Computed values

Mo3S3Br [R-3] by r2SCAN, from the Fermi surface -> mean plasma frequency 1.53 eV
Fe13Ga3 [Amm2] by r2SCAN, from the Fermi surface -> mean plasma frequency 4.48 eV
Re2N [P63/mmc] by r2SCAN, from the Fermi surface -> mean plasma frequency 5.42 eV
Pt2Te3 [R-3m] by r2SCAN+rVV10, from the Fermi surface -> mean plasma frequency 3.59 eV